Calculations on an As dangling bond (backed by one As, one Ga and one In) with added Cl near the interface of Al2O3 on As-terminated In0.5Ga0.5As(001) (1.3 Å into In0.5Ga0.5As from its As-terminated (001) underside, which forms interface 2 with Al2O3) with HSE06 (remark: one site in one model; the site was built around H, so may be tight; a lower structure may be missing; the passivant doesn't stay bonded at the defect; the defect moves or rebonds away from this site; not checked against measurements) yield a binding energy (positive if bound) relative to a free Cl atom (charge -1 before and after) of 2.32 eV, a binding energy (positive if bound) relative to a free Cl atom (Fermi level at mid-gap of In0.5Ga0.5As) of 2.32 eV and a binding energy (positive if bound) relative to a free Cl atom (Fermi level at the CBM of In0.5Ga0.5As) of 2.33 eV.